First-principles data

Task: estimate the HSEsol result for a (110) slab of GdNbO4 (space group C2/c) (14.4 Å film).
Answer: VBM depth below vacuum 6.22 eV

Task: estimate the PBEsol result for a (100) slab of In3PAs2 (space group Imm2) (6.4 Å film).
Answer: VBM depth below vacuum 5.01 eV

Task: estimate the TPSS result for a (11-20) slab of α-Zr2N2S (3.6 Å film).
Answer: VBM depth below vacuum 4.63 eV

Task: estimate the WC result for a (11-20) slab of SrHOBr (space group P63mc) (4.1 Å film).
Answer: VBM depth below vacuum 5.83 eV

Task: estimate the r2SCAN result for a (11-20) slab of BaV2F6 (space group P-31m) (5.5 Å film) (remark: not the ground state).
Answer: VBM depth below vacuum 3.54 eV

Task: estimate the HSE06 result for a (110) slab of Pb2Sn2S3Se (space group P4mm) (11.7 Å film).
Answer: VBM depth below vacuum 4.70 eV

Q: What does r2SCAN give for a (100) slab of PbCdZn2Se4 (space group I-4) (12.2 Å film) (remark: doubtful: the cells may differ in a second way, such as a distortion that only some of them made, so their differences needn't come from the stated change)?
A: The VBM depth below vacuum is 5.45 eV.

Q: What does rev-vdW-DF2 give for a sheet of SiAsS (space group P-1) (1 layer)?
A: The VBM depth below vacuum is 5.82 eV.

Task: estimate the rev-vdW-DF2 result for a 2D sheet of ZrS3 (space group P21/m) (2 layers).
Answer: VBM depth below vacuum 6.13 eV

Q: What does r2SCAN give for a 2D sheet of Ga2TeS?
A: The VBM depth below vacuum is 5.78 eV.

Q: What does r2SCAN+D3(BJ) give for a sheet of HfSn2S2Se4 (space group C2/m) (1 layer)?
A: The VBM depth below vacuum is 6.21 eV.

Task: estimate the HSE06 result for the (010) surface of MgHg2Te3 (space group Imm2) (20.6 Å film).
Answer: VBM depth below vacuum 5.71 eV